formula & space group & case & functional & two-signed thermopower at 300 K [μV K⁻¹] \\
\hline
BiSb3Te6 & Pm & temperature: 300, bands: hse06, doping: 19 & Boltzmann transport in two models of scattering (r2SCAN's bands fitted to HSE06's, with spin-orbit coupling) & 0.0 \\